First-principles data

Task: estimate the r2SCAN result for Sn3Si6C [Imm2] (+2% biaxial strain in the (001) plane).
Answer: mean atomic volume 22.3 Å³/atom

Task: estimate the HSE06 result for NbNi2 [#63] (remark: doubtful).
Answer: N(E) within ~0.4 eV of E_F 0.360 states/eV per atom

Q: What does r2SCAN+rVV10 give for AgSn [#11]?
A: The N(E) within ~0.2 eV of E_F is 0.338 states/eV per atom and the average v_F is 10.14 10⁵ m/s.

Task: estimate the PBEsol+DMFT result for WRu3Co2 [P-6m2].
Answer: calculated band gap E_g 0.00 eV

Task: estimate the HSE06 result for Au4AgSn3 [#25].
Answer: N(E) within ~0.2 eV of E_F 0.338 states/eV per atom

Q: What does PBEsol+DMFT give for ZrCoNiSi2 [#119] (-1% uniaxial strain along [001])?
A: The calculated band gap E_g is 0.00 eV.

Task: estimate the PBEsol result for MnP-type WP [#62] (+2% biaxial strain in the (010) plane) (remark: without LO-TO splitting).
Answer: highest optical phonon frequency at Γ 402 1/cm

Task: estimate the PET-OMAD-S (machine-learned potential) result for In4NP2As [#25].
Answer: mean atomic volume 23.1 Å³/atom